Relaxed structures from a DFT study of Al on Ge's site next to In on Ge's site in Ge (Fd-3m)

They can include metastable forms and reference structures, such as a clean host or a free molecule. Learned potentials proposed many of the starting structures, and made any amorphous part.

A periodic cell (AlGe214In, charge -2), relaxed in HSE06:
216
Lattice="-16.9712 0.0001 0 -0.0001 16.9732 0 0 0 -16.9735" pbc="T T T"
Ge -16.265 0.705 -16.267
Ge -10.602 0.712 -16.266
Ge -4.949 0.706 -16.266
Ge -13.421 3.522 -16.265
Ge -7.796 3.519 -16.267
Ge -2.12 3.544 -16.268
Ge -4.975 6.34 -16.294
Ge -10.608 6.366 -16.266
Ge -13.452 9.196 -16.268
Ge -7.771 9.195 -16.268
In -2.088 9.227 -16.299
Ge -16.241 12.045 -16.276
Ge -10.61 12.022 -16.267
Ge -2.12 14.835 -16.268
Ge -13.409 14.878 -16.273
Ge -7.793 14.866 -16.265
Ge -16.244 6.356 -16.244
Ge -4.959 12.042 -16.244
Ge -12.014 2.115 -14.85
Ge -6.363 2.123 -14.851
Ge -0.707 2.124 -14.853
Ge -14.832 4.933 -14.86
Ge -9.192 4.952 -14.851
Ge -3.532 4.966 -14.855
Ge -12.028 7.784 -14.856
Ge -6.348 7.783 -14.855
Ge -9.191 10.608 -14.853
Ge -12.023 13.439 -14.851
Ge -6.382 13.454 -14.86
Ge -14.848 16.265 -14.851
Ge -9.199 16.274 -14.85
Ge -3.531 16.259 -14.856
Ge -0.67 7.726 -14.798
Ge -14.858 10.624 -14.849
Ge -3.589 10.645 -14.798
Ge -0.692 13.429 -14.849
Ge -13.436 0.707 -13.437
Ge -7.777 0.708 -13.437
Ge -2.122 0.706 -13.439
Ge -16.262 3.537 -13.435
Ge -10.606 3.538 -13.437
Ge -4.943 3.543 -13.444
Ge -2.093 6.34 -13.412
Ge -13.438 6.365 -13.437
Ge -7.772 6.372 -13.444
Ge -16.244 9.172 -13.428
Ge -10.608 9.194 -13.439
Ge -4.975 9.222 -13.412
Ge -13.432 12.014 -13.435
Ge -7.778 12.025 -13.435
Ge -2.144 12.042 -13.428
Ge -4.95 14.849 -13.437
Ge -16.273 14.855 -13.435
Ge -10.607 14.851 -13.437
Ge -14.849 2.121 -12.023
Ge -9.191 2.123 -12.023
Ge -3.536 2.123 -12.024
Ge -0.713 4.924 -11.996
Ge -12.022 4.952 -12.024
Ge -6.361 4.954 -12.026
Ge -14.832 7.788 -12.005
Ge -9.192 7.779 -12.024
Ge -3.532 7.783 -12.039
Ge -12.015 10.611 -12.017
Ge -6.391 10.602 -11.996
Ge -0.71 10.606 -12.042
Ge -14.851 13.436 -12.027
Ge -9.193 13.438 -12.023
Ge -3.528 13.454 -12.005
Ge -12.022 16.265 -12.024
Ge -6.363 16.266 -12.024
Ge -0.705 16.272 -12.017
Ge -16.262 0.71 -10.605
Ge -10.607 0.707 -10.609
Ge -4.95 0.708 -10.61
Ge -13.436 3.537 -10.609
Ge -7.776 3.539 -10.611
Ge -2.121 3.519 -10.591
Ge -16.262 6.363 -10.609
Ge -10.606 6.365 -10.61
Ge -4.943 6.372 -10.615
Ge -13.421 9.193 -10.594
Ge -7.796 9.195 -10.591
Ge -2.12 9.195 -10.616
Ge -16.27 12.017 -10.617
Ge -10.605 12.025 -10.605
Ge -4.952 12.025 -10.609
Ge -13.438 14.85 -10.611
Ge -7.777 14.851 -10.61
Ge -2.122 14.866 -10.594
Ge -12.022 2.122 -9.194
Ge -6.364 2.123 -9.195
Ge -0.705 2.115 -9.187
Ge -14.849 4.951 -9.194
Ge -9.191 4.951 -9.195
Ge -3.536 4.952 -9.195
Ge -12.014 7.778 -9.187
Ge -6.363 7.779 -9.195
Ge -0.707 7.781 -9.196
Ge -14.851 10.61 -9.194
Ge -9.199 10.61 -9.187
Ge -3.534 10.608 -9.196
Ge -12.023 13.438 -9.194
Ge -6.364 13.438 -9.194
Ge -0.706 13.436 -9.194
Ge -14.849 16.264 -9.194
Ge -9.193 16.266 -9.194
Ge -3.537 16.274 -9.187
Ge -13.436 0.707 -7.779
Ge -7.777 0.707 -7.779
Ge -2.121 0.712 -7.784
Ge -16.262 3.533 -7.782
Ge -10.607 3.537 -7.779
Ge -4.95 3.538 -7.78
Ge -13.436 6.365 -7.779
Ge -7.777 6.365 -7.78
Ge -2.122 6.366 -7.779
Ge -16.265 9.195 -7.777
Ge -10.602 9.194 -7.784
Ge -4.949 9.194 -7.779
Ge -13.437 12.025 -7.779
Ge -7.782 12.025 -7.782
Ge -2.12 12.022 -7.777
Ge -16.262 14.85 -7.779
Ge -10.608 14.851 -7.779
Ge -4.95 14.851 -7.779
Ge -14.849 2.122 -6.363
Ge -9.192 2.122 -6.364
Ge -3.537 2.115 -6.372
Ge -0.705 4.944 -6.371
Ge -12.022 4.951 -6.364
Ge -6.363 4.952 -6.365
Ge -14.848 7.779 -6.363
Ge -9.199 7.778 -6.372
Ge -3.531 7.784 -6.358
Ge -12.005 10.61 -6.381
Ge -6.37 10.611 -6.371
Ge -0.707 10.609 -6.356
Ge -14.856 13.432 -6.359
Ge -9.192 13.438 -6.363
Ge -3.536 13.439 -6.363
Ge -12.024 16.264 -6.363
Ge -6.364 16.265 -6.364
Ge -0.706 16.282 -6.381
Ge -10.608 0.706 -4.95
Ge -4.95 0.707 -4.95
Ge -7.777 3.537 -4.95
Ge -2.122 3.522 -4.965
Ge -16.273 6.362 -4.954
Ge -10.607 6.365 -4.95
Ge -13.409 9.2 -4.977
Ge -7.792 9.193 -4.965
Ge -4.953 12.014 -4.954
Ge -2.115 14.878 -4.977
Ge -16.262 0.707 -4.949
Ge -13.437 3.539 -4.949
Ge -4.95 6.365 -4.948
Ge -2.12 9.196 -4.934
Ge -16.265 12.022 -4.934
Ge -10.608 12.025 -4.949
Ge -13.438 14.849 -4.948
Ge -7.776 14.85 -4.949
Ge -3.528 4.933 -3.553
Ge -6.382 7.788 -3.553
Ge -14.826 10.578 -3.56
Ge -0.737 13.461 -3.56
Ge -12.023 2.122 -3.537
Ge -6.364 2.121 -3.537
Ge -0.706 2.122 -3.535
Ge -14.851 4.955 -3.535
Ge -9.193 4.951 -3.537
Ge -12.023 7.779 -3.538
Ge -0.692 7.776 -3.528
Ge -9.192 10.609 -3.535
Ge -3.539 10.623 -3.528
Ge -12.028 13.432 -3.53
Ge -6.36 13.436 -3.535
Ge -14.856 16.26 -3.53
Ge -9.192 16.264 -3.537
Ge -3.536 16.265 -3.538
Ge -13.437 0.707 -2.124
Ge -7.782 0.71 -2.123
Ge -2.12 0.705 -2.121
Ge -16.27 3.545 -2.116
Ge -10.605 3.533 -2.123
Ge -4.952 3.537 -2.124
Ge -13.432 6.362 -2.113
Ge -7.778 6.363 -2.124
Ge -2.144 6.356 -2.141
Ge -16.242 9.203 -2.144
Ge -10.61 9.195 -2.121
Ge -4.959 9.172 -2.141
Ge -13.452 12.022 -2.121
Ge -7.77 12.017 -2.116
Ge -2.112 12.045 -2.144
Ge -16.265 14.835 -2.121
Ge -10.608 14.85 -2.124
Ge -4.953 14.855 -2.113
Al -0.625 10.691 -0.79
Ge -14.85 2.122 -0.708
Ge -9.199 2.115 -0.709
Ge -3.534 2.124 -0.707
Ge -12.015 4.945 -0.709
Ge -6.391 4.924 -0.701
Ge -0.71 4.97 -0.705
Ge -3.589 7.726 -0.744
Ge -14.858 7.776 -0.722
Ge -9.191 7.781 -0.707
Ge -12.03 10.609 -0.708
Ge -6.345 10.606 -0.705
Ge -9.192 13.436 -0.708
Ge -3.539 13.429 -0.722
Ge -14.826 13.462 -0.677
Ge -12.005 16.282 -0.709
Ge -6.37 16.272 -0.709
Ge -0.707 16.257 -0.708

A periodic cell (AlGe214In, charge -1, net moment 1 μB), relaxed in HSE06:
216
Lattice="-16.9712 0.0001 0 -0.0001 16.9732 0 0 0 -16.9735" pbc="T T T"
Ge -16.254 0.708 -16.266
Ge -4.955 0.705 -16.269
Ge -7.775 3.54 -16.298
Ge -2.123 3.537 -16.266
Ge -13.456 3.55 -16.257
Ge -16.274 6.376 -16.265
Ge -10.609 6.361 -16.269
Ge -4.944 6.371 -16.267
Ge -13.435 9.195 -16.265
Ge -7.778 9.192 -16.266
Ge -2.126 9.189 -16.264
Ge -16.28 12.007 -16.264
Ge -10.607 12.033 -16.266
Ge -4.939 12.012 -16.265
Ge -7.765 14.832 -16.257
Ge -2.12 14.852 -16.265
Al -10.498 0.816 -16.158
Ge -13.486 14.801 -16.161
Ge -6.385 2.113 -14.861
Ge -0.704 2.12 -14.854
Ge -9.202 4.93 -14.861
Ge -3.542 4.946 -14.852
Ge -14.862 4.965 -14.853
Ge -12.021 7.778 -14.852
Ge -6.369 7.773 -14.852
Ge -9.195 10.611 -14.854
Ge -6.35 13.425 -14.853
Ge -3.538 16.266 -14.852
Ge -12.064 2.129 -14.845
Ge -0.714 7.782 -14.849
Ge -14.853 10.605 -14.847
Ge -3.534 10.601 -14.849
Ge -12.033 13.404 -14.81
Ge -0.711 13.434 -14.847
Ge -9.185 16.224 -14.845
Ge -14.883 16.255 -14.81
Ge -13.456 0.717 -13.424
Ge -7.775 0.676 -13.434
Ge -2.123 0.708 -13.437
Ge -16.265 3.537 -13.437
Ge -10.639 3.54 -13.434
Ge -4.963 3.528 -13.446
Ge -13.439 6.368 -13.435
Ge -7.787 6.352 -13.446
Ge -2.127 6.361 -13.438
Ge -16.268 9.192 -13.435
Ge -10.606 9.192 -13.437
Ge -4.954 9.189 -13.438
Ge -13.435 11.994 -13.409
Ge -7.777 12.022 -13.437
Ge -2.124 12.019 -13.435
Ge -10.598 14.832 -13.424
Ge -4.947 14.848 -13.435
Ge -16.293 14.853 -13.409
Ge -14.863 2.121 -12.009
Ge -9.202 2.113 -12.044
Ge -3.542 2.122 -12.028
Ge -6.37 4.945 -12.029
Ge -0.71 4.95 -12.024
Ge -12.023 4.963 -12.011
Ge -14.852 7.781 -12.02
Ge -9.193 7.773 -12.028
Ge -3.538 7.777 -12.023
Ge -12.021 10.589 -12.003
Ge -6.365 10.605 -12.024
Ge -0.707 10.609 -12.02
Ge -14.852 13.435 -12.019
Ge -9.194 13.425 -12.009
Ge -3.534 13.435 -12.02
Ge -12.022 16.265 -12.031
Ge -6.352 16.264 -12.011
Ge -0.727 16.267 -12.003
Ge -16.274 0.709 -10.598
Ge -10.609 0.705 -10.613
Ge -4.944 0.707 -10.603
Ge -13.439 3.539 -10.606
Ge -7.787 3.528 -10.622
Ge -2.127 3.536 -10.613
Ge -16.267 6.365 -10.609
Ge -10.608 6.371 -10.603
Ge -4.954 6.361 -10.613
Ge -13.439 9.188 -10.597
Ge -7.779 9.189 -10.613
Ge -2.122 9.193 -10.608
Ge -16.264 12.023 -10.604
Ge -10.606 12.012 -10.598
Ge -4.951 12.02 -10.609
Ge -7.776 14.848 -10.606
Ge -2.128 14.849 -10.597
Ge -13.434 14.853 -10.61
Ge -12.021 2.122 -9.196
Ge -6.369 2.122 -9.201
Ge -0.714 2.125 -9.192
Ge -9.193 4.946 -9.201
Ge -14.852 4.954 -9.193
Ge -3.538 4.951 -9.197
Ge -12.021 7.781 -9.193
Ge -6.364 7.777 -9.197
Ge -0.707 7.781 -9.193
Ge -14.849 10.612 -9.188
Ge -9.189 10.601 -9.192
Ge -3.534 10.609 -9.193
Ge -12.021 13.438 -9.193
Ge -6.361 13.435 -9.193
Ge -0.704 13.438 -9.188
Ge -14.85 16.267 -9.193
Ge -9.193 16.266 -9.196
Ge -3.534 16.266 -9.193
Ge -13.435 0.709 -7.779
Ge -7.778 0.708 -7.781
Ge -2.126 0.71 -7.785
Ge -16.268 3.539 -7.782
Ge -10.606 3.537 -7.781
Ge -4.954 3.536 -7.785
Ge -13.439 6.377 -7.786
Ge -7.779 6.361 -7.785
Ge -2.122 6.365 -7.781
Ge -16.264 9.197 -7.777
Ge -10.605 9.189 -7.785
Ge -4.95 9.193 -7.781
Ge -13.434 12.028 -7.773
Ge -7.775 12.019 -7.782
Ge -2.118 12.023 -7.777
Ge -4.938 14.849 -7.786
Ge -16.259 14.853 -7.773
Ge -10.605 14.852 -7.779
Ge -14.853 2.127 -6.369
Ge -9.195 2.12 -6.362
Ge -3.534 2.125 -6.373
Ge -6.365 4.95 -6.369
Ge -12.021 4.971 -6.385
Ge -0.707 4.954 -6.365
Ge -14.849 7.786 -6.362
Ge -9.189 7.782 -6.373
Ge -3.534 7.781 -6.365
Ge -12.018 10.599 -6.375
Ge -6.361 10.609 -6.365
Ge -0.702 10.613 -6.361
Ge -14.84 13.448 -6.351
Ge -9.187 13.435 -6.369
Ge -3.529 13.438 -6.362
Ge -12.018 16.27 -6.362
Ge -6.344 16.267 -6.385
Ge -0.717 16.269 -6.375
Ge -16.28 0.71 -4.967
Ge -4.939 0.709 -4.961
Ge -7.777 3.537 -4.952
Ge -2.123 3.539 -4.955
Ge -13.435 3.565 -4.98
Ge -16.264 6.37 -4.951
Ge -10.606 6.376 -4.961
Ge -4.95 6.365 -4.954
Ge -7.775 9.192 -4.955
Ge -2.118 9.197 -4.951
Ge -10.604 12.007 -4.967
Ge -4.945 12.023 -4.951
Ge -7.75 14.853 -4.98
Ge -10.607 0.708 -4.941
Ge -13.434 9.2 -4.946
Ge -16.258 12.029 -4.944
Ge -13.423 14.864 -4.93
Ge -2.115 14.853 -4.946
Ge -12.032 2.164 -3.569
Ge -9.15 16.255 -3.569
Ge -6.35 2.121 -3.549
Ge -0.711 2.127 -3.539
Ge -14.852 4.954 -3.539
Ge -9.194 4.965 -3.549
Ge -3.534 4.954 -3.539
Ge -12.021 7.781 -3.536
Ge -6.361 7.781 -3.539
Ge -0.704 7.786 -3.536
Ge -14.839 10.623 -3.526
Ge -9.187 10.605 -3.539
Ge -3.529 10.612 -3.536
Ge -11.989 13.429 -3.544
Ge -6.361 13.435 -3.539
Ge -0.693 13.448 -3.526
Ge -14.858 16.298 -3.544
Ge -3.534 16.267 -3.536
Ge -13.486 0.813 -2.173
Ge -10.502 14.801 -2.173
Ge -7.764 0.717 -2.142
Ge -2.12 0.709 -2.122
Ge -4.947 3.539 -2.126
Ge -16.293 3.565 -2.121
Ge -10.597 3.55 -2.142
Ge -13.434 6.364 -2.12
Ge -7.775 6.368 -2.126
Ge -2.128 6.377 -2.125
Ge -16.259 9.2 -2.121
Ge -10.605 9.195 -2.122
Ge -4.938 9.188 -2.125
Ge -13.423 12.044 -2.11
Ge -7.75 11.994 -2.121
Ge -2.115 12.028 -2.121
Ge -16.243 14.864 -2.11
Ge -4.952 14.853 -2.12
Ge -9.185 2.129 -0.75
Ge -3.537 2.122 -0.707
Ge -14.883 2.164 -0.719
Ge -12.022 4.943 -0.709
Ge -6.352 4.963 -0.709
Ge -0.726 4.971 -0.707
Ge -14.85 7.781 -0.707
Ge -9.193 7.778 -0.707
Ge -3.534 7.781 -0.708
Ge -12.018 10.611 -0.704
Ge -6.344 10.589 -0.707
Ge -0.717 10.599 -0.705
Ge -14.858 13.429 -0.676
Ge -9.15 13.404 -0.719
Ge -3.534 13.438 -0.707
In -12.051 16.237 -0.737
Ge -6.372 16.265 -0.709
Ge -0.704 16.27 -0.704

A periodic cell (AlGe214In), relaxed in HSE06:
216
Lattice="-16.9712 0.0001 0 -0.0001 16.9732 0 0 0 -16.9735" pbc="T T T"
Ge -10.607 0.703 -16.27
Ge -4.947 0.71 -16.264
Ge -13.444 3.528 -16.297
Ge -7.781 3.538 -16.266
Ge -2.155 3.569 -16.264
Ge -16.268 6.366 -16.27
Ge -10.608 6.364 -16.268
Ge -4.964 6.38 -16.266
Ge -13.434 9.191 -16.266
Ge -7.781 9.191 -16.263
Ge -2.122 9.195 -16.264
Ge -16.262 12.025 -16.264
Ge -10.592 12.009 -16.266
Ge -4.957 12.016 -16.255
Ge -13.403 14.818 -16.264
Ge -7.778 14.851 -16.264
Al -16.088 0.883 -16.09
Ge -2.165 14.808 -16.111
Ge -12.044 2.106 -14.868
Ge -6.365 2.123 -14.851
Ge -0.797 2.119 -14.855
Ge -14.866 4.928 -14.868
Ge -9.203 4.944 -14.854
Ge -12.028 7.77 -14.854
Ge -0.708 7.779 -14.851
Ge -14.849 10.607 -14.851
Ge -14.853 16.176 -14.855
Ge -9.193 16.265 -14.851
Ge -3.557 4.974 -14.847
Ge -6.374 7.782 -14.847
Ge -9.191 10.598 -14.847
Ge -3.539 10.601 -14.844
Ge -11.998 13.416 -14.847
Ge -6.371 13.434 -14.844
Ge -0.711 13.386 -14.794
Ge -3.587 16.262 -14.794
Ge -13.444 0.677 -13.446
Ge -7.781 0.707 -13.436
Ge -2.155 0.71 -13.404
Ge -16.295 3.528 -13.446
Ge -10.624 3.526 -13.447
Ge -4.955 3.539 -13.434
Ge -13.445 6.348 -13.447
Ge -7.787 6.36 -13.438
Ge -2.128 6.372 -13.434
Ge -16.264 9.191 -13.436
Ge -10.612 9.185 -13.438
Ge -4.957 9.191 -13.432
Ge -13.433 12.018 -13.434
Ge -7.782 12.016 -13.432
Ge -2.127 11.985 -13.399
Ge -16.261 14.818 -13.404
Ge -10.6 14.845 -13.434
Ge -4.988 14.847 -13.399
Ge -14.866 2.106 -12.046
Ge -9.202 2.12 -12.03
Ge -3.557 2.127 -12
Ge -12.029 4.943 -12.03
Ge -6.371 4.951 -12.023
Ge -0.718 4.954 -12.019
Ge -14.852 7.77 -12.03
Ge -9.196 7.776 -12.023
Ge -3.54 7.782 -12.016
Ge -12.021 10.601 -12.023
Ge -6.364 10.609 -12.017
Ge -0.706 10.585 -11.999
Ge -14.845 13.416 -12
Ge -9.19 13.433 -12.016
Ge -3.54 13.433 -12.015
Ge -12.018 16.255 -12.019
Ge -6.387 16.268 -11.999
Ge -0.71 16.263 -12.022
Ge -16.268 0.704 -10.608
Ge -10.608 0.706 -10.609
Ge -4.964 0.708 -10.594
Ge -13.445 3.526 -10.626
Ge -7.787 3.536 -10.613
Ge -2.128 3.54 -10.601
Ge -16.265 6.364 -10.609
Ge -10.612 6.36 -10.613
Ge -4.956 6.365 -10.608
Ge -13.436 9.185 -10.613
Ge -7.78 9.192 -10.607
Ge -2.126 9.188 -10.593
Ge -16.264 12.009 -10.594
Ge -10.607 12.017 -10.608
Ge -4.95 12.022 -10.599
Ge -13.432 14.846 -10.601
Ge -7.785 14.847 -10.593
Ge -2.123 14.85 -10.605
Ge -12.028 2.12 -9.204
Ge -6.374 2.127 -9.192
Ge -0.708 2.123 -9.194
Ge -14.852 4.944 -9.204
Ge -9.196 4.951 -9.197
Ge -3.54 4.958 -9.191
Ge -12.021 7.776 -9.197
Ge -6.365 7.782 -9.192
Ge -0.708 7.78 -9.194
Ge -14.845 10.598 -9.192
Ge -9.19 10.608 -9.192
Ge -3.535 10.613 -9.183
Ge -12.014 13.433 -9.191
Ge -6.36 13.438 -9.183
Ge -0.706 13.437 -9.191
Ge -14.849 16.265 -9.194
Ge -9.193 16.265 -9.194
Ge -3.536 16.267 -9.191
Ge -13.434 0.707 -7.782
Ge -7.781 0.711 -7.782
Ge -2.122 0.71 -7.779
Ge -16.264 3.538 -7.782
Ge -10.612 3.536 -7.788
Ge -4.957 3.542 -7.783
Ge -13.436 6.36 -7.788
Ge -7.78 6.366 -7.781
Ge -2.126 6.38 -7.786
Ge -16.261 9.191 -7.782
Ge -10.606 9.192 -7.781
Ge -4.95 9.198 -7.775
Ge -13.43 12.016 -7.783
Ge -7.774 12.023 -7.775
Ge -2.118 12.03 -7.769
Ge -10.592 14.848 -7.786
Ge -16.261 14.851 -7.779
Ge -4.943 14.855 -7.769
Ge -14.849 2.123 -6.366
Ge -9.191 2.127 -6.375
Ge -3.539 2.13 -6.372
Ge -12.021 4.951 -6.372
Ge -6.364 4.957 -6.365
Ge -0.705 4.975 -6.388
Ge -14.845 7.782 -6.375
Ge -9.19 7.782 -6.366
Ge -3.535 7.79 -6.361
Ge -12.015 10.609 -6.365
Ge -6.358 10.614 -6.359
Ge -0.703 10.606 -6.368
Ge -14.842 13.434 -6.372
Ge -9.182 13.438 -6.361
Ge -11.997 16.268 -6.388
Ge -6.367 16.27 -6.368
Ge -0.702 16.272 -6.366
Ge -3.524 13.449 -6.346
Ge -10.592 0.708 -4.964
Ge -4.957 0.719 -4.957
Ge -13.433 3.539 -4.955
Ge -7.782 3.542 -4.957
Ge -2.126 3.574 -4.989
Ge -16.264 6.38 -4.964
Ge -10.607 6.365 -4.956
Ge -4.95 6.375 -4.951
Ge -13.43 9.191 -4.957
Ge -7.774 9.198 -4.951
Ge -16.253 12.016 -4.957
Ge -10.597 12.022 -4.951
Ge -13.397 14.847 -4.989
Ge -16.262 0.71 -4.948
Ge -2.118 9.204 -4.944
Ge -4.941 12.032 -4.942
Ge -7.768 14.855 -4.944
Ge -2.103 14.871 -4.927
Ge -11.998 2.127 -3.557
Ge -0.711 2.18 -3.588
Ge -14.845 4.974 -3.557
Ge -14.792 16.262 -3.588
Ge -6.371 2.13 -3.539
Ge -9.19 4.958 -3.541
Ge -3.54 4.959 -3.54
Ge -12.014 7.782 -3.541
Ge -6.36 7.79 -3.535
Ge -0.706 7.783 -3.537
Ge -14.842 10.601 -3.539
Ge -9.182 10.613 -3.535
Ge -3.524 10.627 -3.524
Ge -12.013 13.433 -3.54
Ge -6.346 13.449 -3.524
Ge -0.675 13.442 -3.531
Ge -9.19 16.267 -3.537
Ge -3.531 16.298 -3.531
Ge -13.403 0.71 -2.156
Ge -2.165 0.863 -2.166
Ge -16.261 3.569 -2.156
Ge -16.108 14.808 -2.166
Ge -7.778 0.71 -2.122
Ge -10.6 3.54 -2.128
Ge -4.988 3.574 -2.127
Ge -13.432 6.372 -2.128
Ge -7.785 6.38 -2.126
Ge -2.123 6.369 -2.123
Ge -16.261 9.195 -2.122
Ge -10.592 9.188 -2.126
Ge -4.943 9.204 -2.118
Ge -13.397 11.985 -2.127
Ge -7.768 12.03 -2.118
Ge -2.103 12.046 -2.103
Ge -10.603 14.85 -2.123
Ge -4.927 14.871 -2.103
Ge -14.853 2.119 -0.797
In -0.793 16.18 -0.793
Ge -9.193 2.123 -0.708
Ge -3.587 2.18 -0.711
Ge -12.017 4.955 -0.718
Ge -6.387 4.975 -0.706
Ge -0.71 4.951 -0.71
Ge -14.849 7.779 -0.708
Ge -9.193 7.78 -0.708
Ge -3.536 7.783 -0.706
Ge -11.997 10.586 -0.706
Ge -6.367 10.606 -0.704
Ge -0.702 10.607 -0.702
Ge -14.792 13.386 -0.711
Ge -9.19 13.437 -0.706
Ge -3.531 13.442 -0.675
Ge -12.021 16.263 -0.71
Ge -6.365 16.272 -0.702
